Calculated properties

Q: What does r2SCAN give for the Ga_Si defect in MoSi2 in I4/mmm (remark: not checked against measurements; may not be converged with the cell's size)?
A: The heat of solution of gallium (references: bulk Ga and bulk Si) is 0.46 eV.

Task: estimate the harmonic transition-state theory on r²SCAN+rVV10//rev-vdW-DF2 result for the surface step RuF5* + Zn* → RuF4* + ZnF* on an Ru(0001) slab carrying 15.7 preadsorbed Zn atoms per nm² (surface cell area 1.02 nm²) (remark: the same calculation in rev-vdW-DF2 missed its lab check on clean surfaces' barriers; an adsorbed state may be short-lived; it may split as it lands; the barrier may be too low, as DFT didn't follow the whole path; no saddle, as the path falls straight to the products; may be too fast, as any rise to the separated fragments isn't counted).
Answer: lg(k_f/s⁻¹) at 200 °C, site-normalised, unit coverages 13.0, lg(k_f/s⁻¹) at 300 °C, site-normalised, unit coverages 13.1 and lg(k_f/s⁻¹) at 400 °C, site-normalised, unit coverages 13.1

Task: estimate the r²SCAN + harmonic transition-state theory result for an extra S atom in amorphous Ta36Si14N50 (mean over cells, no tunneling) (remark: not checked against measurements; a cell of the glass isn't fully settled; the settled glass's own saddles weren't calculated, which makes the barrier unsure; a most stable site has a host atom moved to another place, and a lower one may have been missed; mostly host atoms move at a saddle, so the prefactor is poor; leaves out a cell with no converged saddle; for H in metallic glasses such barriers are mostly above the measured ones; a learned potential made the glass; may be off by several orders of magnitude).
Answer: common logarithm of the diffusion coefficient D (m² s⁻¹) at 25 °C -69.7, common logarithm of the diffusion coefficient D (m² s⁻¹) at 100 °C -57.0 and common logarithm of the diffusion coefficient D (m² s⁻¹) at 400 °C -34.7

Q: What does HSE06+D3(BJ)//r²SCAN+rVV10 give for Pt_4/β-Si3N4(10-10), NH2 density 4.5 nm⁻², NH density 4.5 nm⁻² (lowest-lying isomer found, unreacted with the support) (remark: the same calculation in r2SCAN+rVV10 missed its lab check; an atom lies within the surface; rests on an intact structure that is metastable against reacting with the surface; the flat form isn't level)?
A: The average adatom–adatom binding energy per atom of the cluster, isolated-adatom reference (positive = attractive) is 1.08 eV.

Q: What does r2SCAN give for an O atom (bonded to 1 In, 2 Ga and 1 Zn; 3.36 Å from the defect) at an O vacancy with one H 2.3 Å away (charge +1; as H on metal; the missing O was bonded to 1 In, 1 Ga and 2 Zn; the metals nearest to the vacant site are Ga at 2.0 Å, Zn at 2.2 Å, Zn at 2.4 Å, In at 3.0 Å and Ga at 3.1 Å) in InGaZnO4 in the amorphous state (remark: such values missed their lab check; a learned potential made the glass; the sign means little, as η is near 1)?
A: The ¹⁷O QCC (C_Q) is 1.96 MHz and the quadrupolar asymmetry parameter η_Q is 0.92.

Task: estimate the rev-vdW-DF2 result for AlH(CH3)2 adsorbed on Al-terminated Al3Ti(110) precovered with 15.0 F per nm² (1.4 nm² cell) (remark: the surface itself rearranges; an adsorbed state may be short-lived; the layer has a lower arrangement that the search missed; may include a further rebuilding of the surface).
Answer: net Bader charge of the adsorbate 0.11 e, work function change upon adsorption, ΔΦ -0.04 eV and highest harmonic vibrational frequency of the adsorbate 3037 cm⁻¹

Task: estimate the r²SCAN on HSE06 geometries result for the S_N–Cd_Ga pair in GaN (charge +1, spin 1/2, about C1 symmetry, nucleus: Ga with 4 N at 1.92 to 1.96 Å, 5.21 Å from the atom with the most spin) (remark: the isotropic part lacks core polarization; in a test radical the isotropic part was over 25% off the all-electron value).
Answer: ⁶⁹Ga isotropic hyperfine coupling -33.8 MHz and anisotropic part (A∥ − a_iso)/2 of the ⁶⁹Ga hyperfine interaction 2.70 MHz

Q: What does a mean-field microkinetic model on optB88-vdW//rev-vdW-DF2 (worse than guessing on published processes) give for thermal ALD of ScSi on Sc/Si-terminated ScSi(010) (axes c < a < b) from ScCp2Cl, then SiH2Cl2 (doses: 10 Pa for 2 s then 100 Pa for 10 s, with 5 s purges) (remark: this model missed its lab check; the model has no silicide that is richer in Si; the model has no sink for the precursor's carbon, so any that stays limits growth; saturation is unsure, as dense layers rebuild the surface; no growth of ScSi; that may be false, as this functional puts deposition too far uphill)?
A: The net areal density of Sc atoms added per cycle at 200 °C is 0.00 atoms/nm² and the net areal density of Sc atoms added per cycle at 300 °C is 0.00 atoms/nm².